{"formula": "Pb2FeNbO6", "sg": "Amm2", "case": "v_{Pb}^0 defect, 30-site supercell", "xc": "DFT-r2SCAN", "remark": "not the ground state", "mean density of states in a window of roughly ±0.4 eV centred on EF [states/eV per atom]": 0.081, "spin polarisation near the Fermi level [%]": 65.47, "M_tot per cell [Bohr magnetons]": 13, "highest spin moment of any atom [Bohr magnetons]": 3.740}